Crystal	Case	Theory	Remark	Result
amorphous Ga-Zn oxide (Ga:Zn = 1:1)	O atom (bonded to 2 Ga and 1 Zn at 1.85 to 1.94 Å), defect-free, quenched sample 4	HSE06 on r²SCAN geometries	such values missed their lab check; a learned potential made the glass	nuclear quadrupole coupling constant C_Q of ¹⁷O 5.72 MHz
In-Ga-Zn oxide (amorphous, 1:2:1 metal atomic ratio)	O atom (bonded to 1 In, 2 Ga and 1 Zn at 1.82 to 2.16 Å), sample 5, generated by quenching, no defect introduced	HSE06 on r²SCAN geometries	such values missed their lab check; a learned potential made the glass	nuclear quadrupole coupling constant C_Q of ¹⁷O -2.50 MHz
amorphous InGaO_x (In/Ga = 1/2)	O atom (bonded to 1 In and 2 Ga; 3.56 Å from the defect) at an O vacancy holding one H (charge +1; as H on metal; the missing O was bonded to 3 Ga; nearest metals Ga at 1.9 Å, Ga at 1.9 Å, Ga at 2.6 Å, In at 3.2 Å and Ga at 3.3 Å)	DFT (r2SCAN)	such values missed their lab check; a learned potential made the glass	nuclear quadrupole coupling constant C_Q of ¹⁷O 6.46 MHz; EFG asymmetry parameter η 0.58
a-InGaZnO4 at a low density of 5.24 g/cm³	O atom (bonded to 2 In and 1 Ga; 3.05 Å from the defect) at an O vacancy with one H 2.3 Å away (charge +1; as H on metal; the missing O was bonded to 1 In, 1 Ga and 1 Zn; the metals nearest to the vacant site are In at 2.1 Å, Zn at 2.4 Å, Ga at 3.3 Å, In at 3.5 Å and Zn at 3.7 Å)	LAK on r²SCAN geometries	such values missed their lab check; a learned potential made the glass; includes a lasting rearrangement of the glass	nuclear quadrupole coupling constant C_Q of ¹⁷O 4.83 MHz